Compound & Space group & Theory & Result \\
\hline
Fe9 Sc1 Zr2 & R$\bar{3}$m & r²SCAN & volume 14.3 Å^3/atom \\
Mg2RhH5 & P4/nmm & r²SCAN & occupation n_4d per Rh atom 8.6; occupied Rh 4d band center relative to the valence band maximum -3.80 eV; occupation n_1s per H atom 1.4; occupied H 1s band center relative to the valence band maximum -5.44 eV \\
Au1 In1 Mg1 Sc1 & F$\bar{4}$3m & r²SCAN & E$_{form}$ -0.57 eV/atom \\
Pt2 Si1 Y2 & C2/c & r²SCAN & product of resistivity and electron mean free path along the least favourable axis 33.8 ×10⁻¹⁶ Ω m² \\